DFT results

- zinc-blende MgSe (space group F-43m), +1.5% biaxial strain in the (001) plane: DFT-PBEsol optical absorption threshold at 10 per micron 3.772 eV, R at 589 nm 17.76 %, refractive index n (λ = 589 nm) 2.457, extinction coefficient k at 589 nm 0.000, refractive index n (λ = 193 nm) 2.414, extinction coefficient k at 193 nm 1.570 [expt.: unstrained MgSe (phase not stated): refractive index 2.42 (at 589 nm)]
- K2CaPbBr6 (space group Fm-3m, #225): DFT-PBEsol optical absorption threshold at 10 per micron 3.887 eV, R at 589 nm 11.58 %, refractive index n (λ = 589 nm) 2.032, extinction coefficient k at 589 nm 0.000, refractive index n (λ = 193 nm) 1.410, extinction coefficient k at 193 nm 1.052
- B6NP5 (space group Pmm2, #25), (001) biaxial strain, ε = +3%: TASK optical absorption threshold at 10 per micron 3.770 eV, R at 589 nm 25.51 %, refractive index n (λ = 589 nm) 3.040, extinction coefficient k at 589 nm 0.047, refractive index n (λ = 193 nm) 4.394, extinction coefficient k at 193 nm 2.236
- Cu2ZnGeS4 (space group Ama2, #40), (001) biaxial strain, ε = -3%: DFT (r2SCAN) optical absorption threshold at 10 per micron 1.867 eV, R at 589 nm 27.39 %, refractive index n (λ = 589 nm) 3.050, extinction coefficient k at 589 nm 0.632, refractive index n (λ = 193 nm) 2.688, extinction coefficient k at 193 nm 1.633 [expt.: unstrained Cu2ZnGeS4 (phase not stated): refractive index 2.65 (at 886 nm, at photon energy 1.4 eV)]